[PET-OMat-S (machine-learned potential)] CsNaZn2As2 [P4mm]: C44 = 6.80 GPa, maximum zone-centre vibrational frequency of the computational cell = 208.5 cm-1, isotropic Poisson ratio (VRH) = 0.281, speed of sound (longitudinal, polycrystalline) = 2.976 km/s, transverse sound velocity v_t of the polycrystalline aggregate = 1.642 km/s, elastic-constant Debye temperature T_D = 181.1 K